First-principles data

At the rev-vdW-DF2 level, BHF₂* on W(110) shows an adsorption zero-point energy difference, adsorbed minus free state of -0.01 eV, a net adsorbate charge (Bader partitioning of the electron density) of -0.75 e, a ΔΦ upon adsorption (1 adsorbate per 1.14 nm²) of 0.02 eV and a highest adsorbate normal-mode frequency (harmonic approximation) of 1646 cm-1. According to rev-vdW-DF2, CpH/Mo(321) has an adsorption zero-point energy difference, adsorbed minus free state of -0.03 eV, a net adsorbate charge (Bader partitioning of the electron density) of -0.81 e, a ΔΦ upon adsorption (1 adsorbate per 1.11 nm²) of -0.43 eV and a highest adsorbate normal-mode frequency (harmonic approximation) of 3127 cm-1. According to rev-vdW-DF2, cyclo[CH(SiCl3)CHCHCHCH] adsorbed on Si-terminated ZrSi2(021) (axes c < a < b) has an adsorption zero-point energy difference, adsorbed minus free state of 0.02 eV, a net adsorbate charge (Bader partitioning of the electron density) of -1.19 e, a ΔΦ upon adsorption (1 adsorbate per 0.92 nm²) of -0.34 eV and a highest adsorbate normal-mode frequency (harmonic approximation) of 3123 cm-1. At the rev-vdW-DF2 level, CH₃F on the Ru/Si-terminated CsCl-type RuSi(110) surface shows an adsorption zero-point energy difference, adsorbed minus free state of 0.02 eV, a net adsorbate charge (Bader partitioning of the electron density) of -0.03 e, a ΔΦ upon adsorption (1 adsorbate per 0.97 nm²) of -0.58 eV and a highest adsorbate normal-mode frequency (harmonic approximation) of 3047 cm-1. According to rev-vdW-DF2, surface-bound SiH₂I₂ on silicon-terminated tetragonal MoSi₂(112) has an adsorption zero-point energy difference, adsorbed minus free state of 0.01 eV, a net adsorbate charge (Bader partitioning of the electron density) of 0.06 e, a ΔΦ upon adsorption (1 adsorbate per 1.24 nm²) of -0.44 eV and a highest adsorbate normal-mode frequency (harmonic approximation) of 2187 cm-1. According to rev-vdW-DF2, Al/Co-terminated CoAl(110) with adsorbed AlH₂F has an adsorption zero-point energy difference, adsorbed minus free state of 0.01 eV, a net adsorbate charge (Bader partitioning of the electron density) of 0.36 e, a ΔΦ upon adsorption (1 adsorbate per 0.91 nm²) of 0.33 eV and a highest adsorbate normal-mode frequency (harmonic approximation) of 1773 cm-1. At the rev-vdW-DF2 level, Co/Si-terminated CoSi(100) with adsorbed CH₃NC(CH₃)NCH₂ shows an adsorption zero-point energy difference, adsorbed minus free state of 0.07 eV, a net adsorbate charge (Bader partitioning of the electron density) of -0.91 e, a ΔΦ upon adsorption (1 adsorbate per 1.17 nm²) of -0.80 eV and a highest adsorbate normal-mode frequency (harmonic approximation) of 3054 cm-1. At the rev-vdW-DF2 level, TiCl₃ on the Al-terminated (110) surface of Al₃Ti shows an adsorption zero-point energy difference, adsorbed minus free state of 0.02 eV, a net adsorbate charge (Bader partitioning of the electron density) of -1.10 e, a ΔΦ upon adsorption (1 adsorbate per 1.4 nm²) of 0.27 eV and a highest adsorbate normal-mode frequency (harmonic approximation) of 342 cm-1. According to rev-vdW-DF2, CH₃C(CH₂)OH* on Ru(0001) has an adsorption zero-point energy difference, adsorbed minus free state of -0.03 eV, a net adsorbate charge (Bader partitioning of the electron density) of -0.27 e, a ΔΦ upon adsorption (1 adsorbate per 1.02 nm²) of -0.87 eV and a highest adsorbate normal-mode frequency (harmonic approximation) of 3487 cm-1. At the rev-vdW-DF2 level, CpH adsorbed on Si-terminated MnP-type RhSi(011) (axes b < a < c) shows an adsorption zero-point energy difference, adsorbed minus free state of 0.06 eV, a net adsorbate charge (Bader partitioning of the electron density) of -1.14 e, a ΔΦ upon adsorption (1 adsorbate per 1.58 nm²) of -0.34 eV and a highest adsorbate normal-mode frequency (harmonic approximation) of 3099 cm-1. At the rev-vdW-DF2 level, Al/Ni-terminated NiAl(110) with adsorbed CH₃NC(CH₃)NCH₂ shows an adsorption zero-point energy difference, adsorbed minus free state of 0.06 eV, a net adsorbate charge (Bader partitioning of the electron density) of -1.16 e, a ΔΦ upon adsorption (1 adsorbate per 0.94 nm²) of -1.34 eV and a highest adsorbate normal-mode frequency (harmonic approximation) of 3070 cm-1. At the rev-vdW-DF2 level, CH₃C(CH₃)O* on Si-terminated TiSi₂(021) (C49 phase, cell with a < c < b) (remark: the surface itself rearranges) shows an adsorption zero-point energy difference, adsorbed minus free state of 0.05 eV, a net adsorbate charge (Bader partitioning of the electron density) of -1.06 e, a ΔΦ upon adsorption (1 adsorbate per 1.36 nm²) of -0.36 eV and a highest adsorbate normal-mode frequency (harmonic approximation) of 3008 cm-1. According to rev-vdW-DF2, SiH3OCH(CH2N(CH3)2)(CH3) adsorbed on Si-terminated NiSi2(111) (remark: some starts fell apart, so it may be short-lived) has an adsorption zero-point energy difference, adsorbed minus free state of 0.04 eV, a net adsorbate charge (Bader partitioning of the electron density) of -0.04 e, a ΔΦ upon adsorption (1 adsorbate per 1.15 nm²) of -0.85 eV and a highest adsorbate normal-mode frequency (harmonic approximation) of 3072 cm-1. According to rev-vdW-DF2, HN(CH₃)₂ on the Al-terminated (100) surface of RuAl has an adsorption zero-point energy difference, adsorbed minus free state of 0.07 eV, a net adsorbate charge (Bader partitioning of the electron density) of -0.14 e, a ΔΦ upon adsorption (1 adsorbate per 1.07 nm²) of -0.79 eV and a highest adsorbate normal-mode frequency (harmonic approximation) of 3268 cm-1. According to rev-vdW-DF2, CH₃CHO* on Rh(111) (remark: some starts fell apart, so it may be short-lived) has an adsorption zero-point energy difference, adsorbed minus free state of 0.04 eV, a net adsorbate charge (Bader partitioning of the electron density) of -0.39 e, a ΔΦ upon adsorption (1 adsorbate per 1.01 nm²) of -0.41 eV and a highest adsorbate normal-mode frequency (harmonic approximation) of 3020 cm-1. At the rev-vdW-DF2 level, NO/IrSi(011), Si-terminated, axes b < a < c shows an adsorption zero-point energy difference, adsorbed minus free state of 0.05 eV, a net adsorbate charge (Bader partitioning of the electron density) of -1.09 e, a ΔΦ upon adsorption (1 adsorbate per 1.57 nm²) of 0.15 eV and a highest adsorbate normal-mode frequency (harmonic approximation) of 855 cm-1. According to rev-vdW-DF2, CH₃CH₂OH* on Ir(111) has an adsorption zero-point energy difference, adsorbed minus free state of 0.03 eV, a net adsorbate charge (Bader partitioning of the electron density) of 0.09 e, a ΔΦ upon adsorption (1 adsorbate per 1.03 nm²) of -0.97 eV and a highest adsorbate normal-mode frequency (harmonic approximation) of 3504 cm-1. At the rev-vdW-DF2 level, CH₃NH₂* on Cu(111) shows an adsorption zero-point energy difference, adsorbed minus free state of 0.07 eV, a net adsorbate charge (Bader partitioning of the electron density) of 0.10 e, a ΔΦ upon adsorption (1 adsorbate per 0.9 nm²) of -1.05 eV and a highest adsorbate normal-mode frequency (harmonic approximation) of 3406 cm-1. According to rev-vdW-DF2, SiCl₃CH₂CHCH₂/PtSi(011), Si-terminated, axes b < a < c has an adsorption zero-point energy difference, adsorbed minus free state of 0.04 eV, a net adsorbate charge (Bader partitioning of the electron density) of -1.15 e, a ΔΦ upon adsorption (1 adsorbate per 1.58 nm²) of -0.04 eV and a highest adsorbate normal-mode frequency (harmonic approximation) of 2988 cm-1. At the rev-vdW-DF2 level, Ni/Si-terminated NiSi(111) with adsorbed CH₃CH₂CH₂CH₃ shows an adsorption zero-point energy difference, adsorbed minus free state of 0 eV, a net adsorbate charge (Bader partitioning of the electron density) of -0.05 e, a ΔΦ upon adsorption (1 adsorbate per 1.16 nm²) of -0.17 eV and a highest adsorbate normal-mode frequency (harmonic approximation) of 2999 cm-1. At the rev-vdW-DF2 level, surface-bound CH₃CHCH₂ on silicon-terminated tetragonal WSi₂(112) shows an adsorption zero-point energy difference, adsorbed minus free state of 0.05 eV, a net adsorbate charge (Bader partitioning of the electron density) of -1.15 e, a ΔΦ upon adsorption (1 adsorbate per 1.24 nm²) of -0.30 eV and a highest adsorbate normal-mode frequency (harmonic approximation) of 2990 cm-1. According to rev-vdW-DF2, C₂H₄* on Co(0001) has an adsorption zero-point energy difference, adsorbed minus free state of 0.01 eV, a net adsorbate charge (Bader partitioning of the electron density) of -0.32 e, a ΔΦ upon adsorption (1 adsorbate per 0.85 nm²) of -0.59 eV and a highest adsorbate normal-mode frequency (harmonic approximation) of 3080 cm-1. At the rev-vdW-DF2 level, N/Ti-terminated TiN(100) with adsorbed (CH₃)₂NNH₂ shows an adsorption zero-point energy difference, adsorbed minus free state of 0.07 eV, a net adsorbate charge (Bader partitioning of the electron density) of -0.02 e, a ΔΦ upon adsorption (1 adsorbate per 1.07 nm²) of -0.89 eV and a highest adsorbate normal-mode frequency (harmonic approximation) of 3344 cm-1. At the rev-vdW-DF2 level, Al/Sc-terminated Al₃Sc(111) with adsorbed Al(CH₃)BrCl (remark: some starts fell apart, so it may be short-lived) shows an adsorption zero-point energy difference, adsorbed minus free state of 0 eV, a net adsorbate charge (Bader partitioning of the electron density) of -0.86 e, a ΔΦ upon adsorption (1 adsorbate per 1.16 nm²) of 0.14 eV and a highest adsorbate normal-mode frequency (harmonic approximation) of 3019 cm-1. At the rev-vdW-DF2 level, Ti(CH3)2Cp2 adsorbed on Si-terminated TiSi(210) (axes b < c < a) shows an adsorption zero-point energy difference, adsorbed minus free state of 0.01 eV, a net adsorbate charge (Bader partitioning of the electron density) of -0.07 e, a ΔΦ upon adsorption (1 adsorbate per 1.95 nm²) of -0.86 eV and a highest adsorbate normal-mode frequency (harmonic approximation) of 3158 cm-1. At the rev-vdW-DF2 level, H2 adsorbed on Al/Ir-terminated IrAl(110) shows an adsorption zero-point energy difference, adsorbed minus free state of 0.03 eV, a net adsorbate charge (Bader partitioning of the electron density) of -0.01 e, a ΔΦ upon adsorption (1 adsorbate per 1.02 nm²) of -0.01 eV and a highest adsorbate normal-mode frequency (harmonic approximation) of 4267 cm-1. According to rev-vdW-DF2, H₂ on the Si-terminated (110) surface of Mo₃Si has an adsorption zero-point energy difference, adsorbed minus free state of 0.13 eV, a net adsorbate charge (Bader partitioning of the electron density) of -0.08 e, a ΔΦ upon adsorption (1 adsorbate per 1.35 nm²) of -0.12 eV and a highest adsorbate normal-mode frequency (harmonic approximation) of 2916 cm-1. According to rev-vdW-DF2, AlHBr₂ on the Al-terminated (110) surface of Al₃Ta has an adsorption zero-point energy difference, adsorbed minus free state of 0.03 eV, a net adsorbate charge (Bader partitioning of the electron density) of -0.97 e, a ΔΦ upon adsorption (1 adsorbate per 1.4 nm²) of 0.31 eV and a highest adsorbate normal-mode frequency (harmonic approximation) of 1268 cm-1. According to rev-vdW-DF2, TiCl₄ adsorbed on Al-terminated γ-TiAl(110) has an adsorption zero-point energy difference, adsorbed minus free state of 0.01 eV, a net adsorbate charge (Bader partitioning of the electron density) of -1.80 e, a ΔΦ upon adsorption (1 adsorbate per 1.37 nm²) of 0.43 eV and a highest adsorbate normal-mode frequency (harmonic approximation) of 305 cm-1.